DFT results

| compound | theory | remark | reaction energy for separately adsorbed reactants and products [eV] |
|---|---|---|---|
| the reaction MoO2F2* + SiH3* → MoO2F* + SiH3F* on Mo(110) | rev-vdW-DF2 | this method puts whole depositions too far uphill | -0.45 |